DFT results

An O atom (bonded to 1 In, 1 Ga and 2 Zn; 2.99 Å from the defect) at an O vacancy (charge +2; the missing O was bonded to 1 In, 1 Ga and 2 Zn; nearest metals In at 2.3 Å, Zn at 2.4 Å, Zn at 2.5 Å, Ga at 2.8 Å and Zn at 3.4 Å) in amorphous InGaZnO4 of low density (5.24 g/cm³) was studied in HSE06 on r2SCAN geometries (remark: such values missed their lab check; a learned potential made the glass), where its C_Q(¹⁷O) equals 4.21 MHz.